Computed values

[ωB97M-V//ωB97X-D3(BJ)] gas-phase ion-pair formation e⁻ + Zr(vinyl)(OMe)3 → Zr(vinyl)(OMe)2⁺ + OCH3⁻ + e⁻ (remark: not checked against measurements): thermochemical threshold at 0 K = 9.16 eV
[r2SCAN-D4//ωB97X-D3(BJ)] the gas-phase dissociative ionization e⁻ + SiH(NCO) → SiH + NCO⁺ + 2 e⁻ (remark: not checked against measurements): thermochemical threshold at 0 K = 16.34 eV